Benchmark for indium beta-alumina (InAl11O17)

Lattice constant a. Experiment gives 5.599 Å (beta alumina, ideal formula; beta alumina normally has excess cation). Calculations give 5.597 Å with r²SCAN.

Lattice constant c. Experiment gives 22.9 Å (beta alumina, ideal formula; beta alumina normally has excess cation). Calculations give 22.86 Å with r²SCAN.